ordered TaTiGe0.5Si0.5 (P4mm) by DFT-PBEsol → C33 360.9 GPa, C44 85.19 GPa, Drude plasma energy ħω_p averaged over directions 4.140 eV, unscreened plasma energy in the basal plane 4.659 eV, direction-averaged ρλ 13.21 10⁻¹⁶ Ω m², (ρλ)_ab 10.47 10⁻¹⁶ Ω m²